Simulation summary

* amorphous InGaZnO4, In atom (with a share of the trapped electrons; neighbours O at 2.17, 2.19, 2.26, 2.30 and 2.31 Å; nearest metal In at 2.97 Å; 3.21 Å from the defect) at interstitial H (charge -1; as a hydroxyl; nearest metals Ga at 2.5 Å, Ga at 2.5 Å, Ga at 2.8 Å, Ga at 2.9 Å and In at 3.0 Å): LAK ΔSCF on r²SCAN geometries (remark: not checked against measurements; a learned potential made the glass; metals trap two of the electrons, and in HSE06 such forms are almost never as stable as charge +1; includes a lasting rearrangement of the glass; without the cell's charged background, about 0.2 eV higher per unit of positive charge) core-electron binding energy shift ΔCEBE of In 3d from the In mean in the defect-free film -0.16 eV